Calculated properties

Calculations on rhombohedral AlCr3Mn2Se8 (space group #166) with PBEsol+U yield a largest spin moment on one atom of 4.471 μB.
With optB88-vdW, we obtain for the (11-20) surface of TlCdCrCl6 (space group P312) (13.0 Å film) a largest spin moment on one atom of 2.792 μB.
Calculations on triclinic MnZnSiO5 (space group #2) with DFT-PBEsol (remark: not the ground state) yield a largest spin moment on one atom of 2.525 μB.
Calculations on ErH3O3 (space group P63/m) with TASK (remark: not the ground state) yield a largest spin moment on one atom of 2.887 μB.